First-principles data

[LDA] Ga2B2N2SbAs (space group Pm) (remark: doubtful: it includes the strain energy of another functional's geometry): ΔH_mix relative to GaBNAs (Pmn21) and GaBNSb (Pmn21) = 24.98 meV atom⁻¹